Calculated properties

formula & symmetry & case & functional & remark & result \\
\hline
an N vacancy with added 2 H near the interface of Al2O3 on GaN(0001) & - & 6.2 Å into the GaN from interface 2, the N face, (000-1), of GaN against Al2O3 & r2SCAN meta-GGA & one site in one model; a metastable level in HSE06; the passivant doesn't stay bonded at the defect; the same calculation in HSE06 missed its lab check & transition level above valence band of GaN (+3/+2) 1.04 eV \\
SiO2 & P3121 & brittle cleavage parallel to the (01-11) crystallographic plane, low-quartz structure, two oxygen-terminated surfaces formed by separating planes initially 0.94 Å apart & r2SCAN meta-GGA & the indices depend on the axes' setting, which may be turned 180° about c from the usual one & largest atomic magnetic moment (at a rigid opening of 1.9 Å) 0.38 μB; largest atomic magnetic moment (at a rigid opening of 2.6 Å) 0.50 μB; largest atomic magnetic moment (at a rigid opening of 3.6 Å) 0.54 μB; largest atomic magnetic moment (rigidly separated, far apart) 0.55 μB \\
alpha-quartz GeO2 & P3121 & F on O's site next to F on O's site, charge -1, spin 1/2, about C1 symmetry, nucleus: F with 1 Ge at 1.73 Å, part of the defect, 2.58 Å from the atom with the most spin & HSE06 hybrid DFT & this charge is never the stable one & net spin on the atom (in its Voronoi cell) 0.042 electrons; net s spin on the atom (in its PAW sphere) 0.003 electrons; net p spin on the atom (in its PAW sphere) 0.012 electrons \\
amorphous In-Ga-Zn oxide (In:Ga:Zn = 3:1:1) & - & Zn atom (neighbours O at 1.92, 1.93 and 1.98 Å; H at 1.75 Å; nearest metal Ga at 2.96 Å; 1.75 Å from the defect) at an O vacancy holding two H (charge 0; as two H on metals; the missing O was bonded to 4 In; nearest metals In at 2.1 Å, In at 2.2 Å, In at 2.4 Å, In at 2.6 Å and In at 3.8 Å) & HSE06 on r2SCAN geometries & such values missed their lab check; a learned potential made the glass; the structure isn't a minimum in HSE06 & quadrupole coupling C_Q of ⁶⁷Zn 21.8 MHz; field-gradient asymmetry η 0.74 \\
monoclinic ZrO2 & P21/c & Zn atom occupying a Zr lattice site, M_tot = 2 μ_B at q = +2, M_tot = 1 μ_B at q = +1 & DD-r2SCAN & the same atoms are lower as another defect; one charge is never the lowest (negative U); the host also self-traps holes; such values missed their lab check & vertical photoionization energy (hole release from charge +2) 2.53 eV \\
HfSiO4 & I41/amd & interstitial Ti & r2SCAN meta-GGA & the spin is unsure; a lower state may be missing & local moment on the Ti atom (charge +2, in its PAW sphere) 1.38 μB; local moment on the Ti atom (charge -1, in its PAW sphere) 0.88 μB; local moment on the Ti atom (charge -2, in its PAW sphere) 1.53 μB \\
GaAl7N8 & Cm & Au on Al's site, an ordered alloy, on the 2a site with 4 N neighbours at a mean 1.90 Å & r2SCAN with HSE06 band edges & a charge may not be stable & highest stable charge 2 e \\
o-phase Hf0.5Zr0.5O2 with W(001) top and bottom electrodes and 6.0 added O per nm² & - & O atom (bonded to 2 W at 1.99 to 2.11 Å and 1 Hf at 2.04 Å; 2.9 Å from the defect's centre; 1.3 Å outside the electrode's outer plane that the polarization points away from) at N on O's site (1.3 Å outside the electrode's outer plane that the polarization points away from) in a stack & LAK ΔSCF on r2SCAN geometries & atoms' shifts narrowly missed their lab check; one small model of the interface; the stack has a lower, rebuilt form; the oxide's binding energies are probably too high & core-level O 1s binding energy (from the Fermi level, calibrated to one measured line) 529.99 eV \\
a-InGaO (In:Ga = 1:5) & - & O atom (neighbours Ga at 1.87 Å (which has 4 O), Ga at 1.89 Å (5 O), Ga at 1.99 Å (5 O)), pristine, quenched model 5 & r2SCAN ΔSCF & not checked against measurements; a learned potential made the glass & core-level O 1s binding-energy shift (relative to its element's mean in the defect-free film) -0.11 eV \\
W5Si3 & I4/mcm & vacancy–N complex (V_W–N_i), vacancy on the 16k W site, in a hole beside the vacant site & RPBE + defect scattering theory & not checked against measurements; spin-orbit coupling would change it & residual resistivity in the dilute limit (averaged over directions) 61.2 μΩ cm per at.% \\
reaction Rh(acac)(cod)* → Rh(CH3C(O)CHC(CH2)O)(cod)* + H* on Rh(111) precovered with 5.7 CO per nm² & - & 1.57 nm² cell, acac: acetylacetonate, cod: 1,5-cyclooctadiene & harmonic transition-state theory on RPBE//rev-vdW-DF2 & may be too fast, as any rise to the separated fragments isn't counted; the reactant is unbound in this method, so this means little & log10 of the forward rate constant in s⁻¹ (200 °C) 7.8; log10 of the forward rate constant in s⁻¹ (300 °C) 8.8; log10 of the forward rate constant in s⁻¹ (400 °C) 9.4 \\
a-In–Ga–Zn–O with cation ratio In:Ga:Zn = 1:3:2 & - & O atom (neighbours Ga at 1.87 Å (which has 4 O), Zn at 2.13 Å (5 O), Ga at 2.19 Å (5 O), In at 2.26 Å (6 O); 2.6 Å from the defect) at an O vacancy (charge +2; the missing O was bonded to 1 In and 2 Ga; nearest metals In at 2.2 Å, Ga at 2.4 Å, Ga at 2.8 Å, Ga at 2.9 Å and Zn at 3.0 Å), convolved with a 1 eV broadening function, energies calibrated on the observed peak of ZnO & r2SCAN with half a core hole & not checked against measurements; a learned potential made the glass & peak cross-section of the O K-edge absorption (1st of 4 peaks) 1.36 Mb; peak cross-section of the O K-edge absorption (2nd of 4 peaks) 0.66 Mb; peak cross-section of the O K-edge absorption (3rd of 4 peaks) 0.92 Mb; peak cross-section of the O K-edge absorption (4th of 4 peaks) 0.87 Mb \\
(CH3)2NNH2* → CH3N(CH2)NH2* + H* on Ru(0001) at a MeCp precoverage of 1.9 nm⁻² & - & supercell area of 1.59 nm² & harmonic transition-state theory on optB88-vdW//rev-vdW-DF2 & the same calculation in rev-vdW-DF2 missed its lab check on clean surfaces' barriers; any barrier to entering the layer is left out; may be too fast, as any rise to the separated fragments isn't counted & log10 of the reaction probability per collision from the gas (300 °C, if the layer doesn't block it) -0.1 \\
bare Pt(111) surface & - & reaction H2O → OH* + H* (dissociative adsorption), 1.07 nm² supercell & r2SCAN+rVV10 & this method missed its lab check on barriers; its electronic state is in doubt & activation barrier (from the adsorbed state) 0.92 eV; transition-state energy (relative to the separated reactants) 0.41 eV; reverse barrier 0.24 eV; overall barrier (largest rise from any state to a later one) 0.92 eV \\
diffusion of the interstitial H along the coincidence interface of tetragonal MoSi2(110) with Si-terminated 3C-SiC(111) & - & commensurate 4:9 interface supercell, rotated 0.1°, SiC strained -2%/-2.3% & r2SCAN meta-GGA & this method missed its lab check; an idealized interface & migration barrier (along [-111]) 1.00 eV; migration barrier (in the plane, perpendicular to [-111]) 1.00 eV; migration barrier in the easiest direction minus the bulk's 0.64 eV; migration barrier in the easiest direction minus the bulk's, plus the segregation energy -0.61 eV \\
the reaction HCN* → CN* + H* on Ir(100) & - & - & optB88-vdW//rev-vdW-DF2 & the same calculation in rev-vdW-DF2 missed its lab check & activation barrier from the adsorbed reactant 0.75 eV; energy of the transition state relative to the gas-phase reactant -1.39 eV \\
BAs (F-43m) with Si on 3.12% of the As sites (1.1×10²¹ cm⁻³) & - & periodic array of neutral dopants, at the undoped r2SCAN lattice, no spin-orbit coupling & TASK on r2SCAN geometries & the same calculation in HSE06 missed its lab check & optical effective mass of the holes 0.316 m_e; unscreened plasma energy 2.23 eV \\
wurtzite GaN & - & N-on-Ga antisite, charge -2, spin 1, about C1 symmetry, nucleus: Ga with 4 N at 1.91 to 1.95 Å, 4.51 Å from the atom with the most spin & HSE06 hybrid DFT & the state is in doubt; the ground state is unsure & quadrupole coupling eQVzz/h of ⁶⁹Ga 8.18 MHz; field-gradient asymmetry η 0.50; net spin on the atom (in its Voronoi cell) 0.003 electrons; net s spin on the atom (in its PAW sphere) 0.001 electrons; net p spin on the atom (in its PAW sphere) 0.002 electrons; net d spin on the atom (in its PAW sphere) 0.001 electrons \\
diamond (C) & - & Be on a lattice site, charge state +1, 3 unpaired electrons & r2SCAN + T-matrix & not checked against measurements; leaves out scattering by the defect's spin or reorientation & lowest resonant phonon-scattering frequency (sharp or broad, from the scattering phase shifts) 15 THz \\
Be-doped InSb (F-43m, 9.0×10²⁰ cm⁻³, 6.25% of In sites substituted) & - & periodic dopant array, charge state q = 0, cell fixed to the undoped r2SCAN+rVV10 lattice, no SOC & LAK on r2SCAN geometries & the same calculation in HSE06 missed its lab check & computed change in the band gap on doping (between the host-like band edges) 0.025 eV \\
the gas-phase ligand exchange WBr5 + AlI3 → WBr4I + AlBrI2 & - & - & PW6B95-D3(BJ)//ωB97X-D3(BJ) & not checked against measurements; strong spin-orbit coupling is left out & reaction enthalpy at 298 K -10.3 kJ/mol \\
a-InGaO (In:Ga = 2:1) & - & O atom (bonded to 3 In and 1 Ga; 3.39 Å from the defect) at interstitial H (charge +1; as a hydroxyl; nearest metals In at 2.4 Å, In at 2.4 Å, In at 2.7 Å, Ga at 2.7 Å and Ga at 2.9 Å) & LAK on r2SCAN geometries & such values missed their lab check; a learned potential made the glass & quadrupole coupling C_Q of ¹⁷O -2.49 MHz \\
RuSi & Pm-3m & Ni impurity, chemical potentials bounded by the elemental phases or spontaneous vacancy formation, competing compounds not considered & PBEsol on r2SCAN geometries & the same calculation in r2SCAN missed its lab check; may not be converged with the cell's size; this route is in doubt & equilibrium activation energy of diffusion by Si vacancies, from its most stable site (Ru-rich) 3.14 eV; equilibrium activation energy of diffusion by Si vacancies, from its most stable site (Si-rich) 5.22 eV \\
a-GaZnO (Ga:Zn = 1:5) & - & Ga atom (bonded to 4 O at 1.80 to 1.90 Å), pristine, quenched model 6 & r2SCAN meta-GGA & such values missed their lab check; a learned potential made the glass & quadrupole coupling C_Q of ⁷¹Ga 18.4 MHz; field-gradient asymmetry η 0.41 \\
4H-SiC & P63mc & Ti–P complex (Ti_Si–P_Si), 4H polytype, charge 0, C1 symmetry, local vibrational mode: the only one, mostly of atoms other than the defect's P, in a phonon gap & PBEsol at r2SCAN's lattice & its lab check passed, but had no case like this & harmonic wavenumber 664 cm-1 \\
BPSG oxide with atomic ratios B/Si = 3/14 and P/Si = 2/14 (simulation cell Si28B6P4O75) & - & reaction B-O + CH3OH → B-OCH3 + H-O of one molecule with one B-O bond, at one 1.35 Å bond picked as typical, with the attacked B bonded to 3 O, and the leaving O to 1 B and 1 Si at an angle of 149° to the bond, before the molecule comes & r2SCAN+rVV10 & the glass is a bond-switching model & Bader charge of the attacked B 2.44 e; Bader charge of the leaving O -1.63 e \\
first intermediate in the aqueous cleavage of the Ge-O bond of Ge(GeH3)3-OH (a cluster model of germanium) by HF2⁻ & - & 3 further explicit waters, etchant at 1 mol/L, associative path; at this point: adduct & ωB97M-V/SMD//B3LYP-D4 & - & Ge-O Wiberg bond order (bond to the leaving group) 0.53; Ge-F Wiberg bond order (new bond) 0.16 \\
HfZrO4 & Pc & Ta–La complex (Ta_Hf–La_Hf), polar orthorhombic phase, Hf and Zr in alternate (001) planes, charge -1, spin 1/2, about C1 symmetry, nucleus: Hf with 7 O at 2.04 to 2.27 Å, 5.11 Å from the atom with the most spin & HSE06 hybrid DFT & - & net spin on the atom (in its Voronoi cell) 0.000 electrons \\
rutile TiO2 & P42/mnm & Os atom occupying a Ti lattice site, M_tot = 1 μ_B at q = +3, M_tot = 2 μ_B at q = +2 & DD-r2SCAN & depends on the cell's size; such values missed their lab check & emission width at 0 K (electron capture at charge +3) 0.47 eV \\
amorphous phase of Y2Si2O7 & - & reaction Y-O + NH3 → Y-NH2 + H-O of one molecule with one Y-O bond, at a representative 2.3 Å Y–O bond, with the attacked Y coordinated by 7 O, and the leaving O by 1 Si and 3 Y at 98°, 105° and 129° to that bond & transition-state theory on r2SCAN+rVV10 & not checked against measurements; a learned potential made the glass; other bonds change too; the attacked bond doesn't fully break; no tunnelling or back reaction & log10 of the prefactor in s⁻¹ (including the zero-point term, 25 °C) 13.8; log10 of the prefactor in s⁻¹ (including the zero-point term, 400 °C) 13.2; log10 of the prefactor in s⁻¹ (including the zero-point term, 900 °C) 13.1 \\
reaction Al(C2H5)3* → Al(C2H5)2* + C2H5* on Al-terminated RuAl(100) precovered with 2.5 Me-amd per nm² & - & 1.61 nm² cell, Me-amd: N,N'-dimethylacetamidinate & rev-vdW-DF2 & the layer rearranges into a higher form than its reference, and a lower one may exist & Al-C distance in the transition state (breaking bond) 3.76 Å; magnitude of the transition state's imaginary frequency (rigid slab) 54 cm-1; net Bader charge on the adsorbate in the transition state -0.50 e; zero-point correction to the forward barrier -0.03 eV \\
isolated Zn atom on Cl–Si(111) with one Cl bonded to every outermost Si atom & - & - & r2SCAN+rVV10 & - & distance to the nearest Cl atom (at the easiest hop's saddle) 3.50 Å; height above the clean surface's outermost atom (at the easiest hop's saddle) 3.06 Å; Bader charge (at the easiest hop's saddle) 0.03 e; magnitude of its Hirshfeld spin moment (at the easiest hop's saddle) 0.00 μB \\